DFT results

Q: What does r2SCAN molecular dynamics give for the P primary knock-on atom (PKA) in Ga1 P1 [#216] (bonded to 4 Ga, 144-atom cell at 0 K, kicked about 3° off [-1-1-1], 3° from pointing at a bonded neighbour, on a line that passes 0.1 Å from the Ga atom 2.4 Å ahead)?
A: The greatest kinetic energy of any other atom (after a recoil of 6.91 eV) is 3.6 eV, the greatest kinetic energy of any other atom (after a recoil of 8.29 eV) is 4.5 eV, the greatest kinetic energy of any other atom (after a recoil of 9.95 eV) is 5.6 eV and the greatest kinetic energy of any other atom (after a recoil of 11.9 eV) is 6.9 eV.

Q: What does r2SCAN molecular dynamics give for the W primary knock-on atom (PKA) in S2 W1 (2H polytype, bonded to 6 S, 150-atom cell at 0 K, at r2SCAN+rVV10's lattice, kicked along [-1 0.52 0.48 0.11], 36° from pointing at a bonded neighbour, on a line that passes 0.9 Å from the W atom 3.0 Å ahead)?
A: The greatest kinetic energy of any other atom (after a recoil of 6.91 eV) is 1.0 eV, the greatest kinetic energy of any other atom (after a recoil of 11.9 eV) is 1.7 eV, the greatest kinetic energy of any other atom (after a recoil of 17.2 eV) is 3.3 eV, the greatest kinetic energy of any other atom (after a recoil of 20.6 eV) is 4.8 eV, the greatest kinetic energy of any other atom (after a recoil of 24.8 eV) is 6.8 eV and the greatest kinetic energy of any other atom (after a recoil of 29.7 eV) is 9.0 eV.

Q: What does r2SCAN molecular dynamics give for the O primary knock-on atom (PKA) in N2 O1 Si2 (sinoite structure, axes c < b < a, bonded to 2 Si, 200-atom cell at 0 K, kicked about 3° off [100], 18° from pointing at a bonded neighbour, on a line that passes 0.5 Å from the Si atom 1.6 Å ahead)?
A: The greatest kinetic energy of any other atom (after a recoil of 32.6 eV) is 17.2 eV and the greatest kinetic energy of any other atom (after a recoil of 35.7 eV) is 18.9 eV.

Q: What does r2SCAN molecular dynamics give for the C primary knock-on atom (PKA) in C1 Si1 [#186] (4H polytype, on one of the polytype's inequivalent sites, bonded to 4 Si, 192-atom cell at 0 K, kicked along [0.01 0.04 -0.05 1], 69° from pointing at a bonded neighbour, on a line that passes 0.1 Å from the Si atom 3.1 Å ahead)?
A: The greatest kinetic energy of any other atom (after a recoil of 81 eV) is 48.4 eV and the greatest kinetic energy of any other atom (after a recoil of 88.7 eV) is 53.4 eV.